r2SCAN meta-GGA predicts that a free-standing 0.38 nm thick (111) film of TaN (Fm-3m) (3 atomic layers, both faces Ta-terminated, 300 K, current along [1-21]) (remark: not checked against measurements) has a ballistic conductance per width G/W at -0.2 eV relative to the Fermi level of 5.22 G₀/nm, a ballistic conductance per width G/W at -0.1 eV relative to the Fermi level of 5.49 G₀/nm, a ballistic conductance per width G/W at +0.1 eV relative to the Fermi level of 5.91 G₀/nm and a ballistic conductance per width G/W at +0.2 eV relative to the Fermi level of 6.13 G₀/nm.
r2SCAN meta-GGA predicts that an Ca atom dissolved interstitially in amorphous SiOCN with 11% H content (charge state 0, averaged over cells) (remark: the glass is a bond-switching model) has a Bader charge on the calcium (Ca) atom before migration of 1.63 e, a net magnetic moment (spin) before the hop of 0.0 μB, a shortest interatomic distance to Ca in the initial state of migration of 2.26 angstrom and a distortion energy of the amorphous matrix in the initial state of migration of 5.75 eV.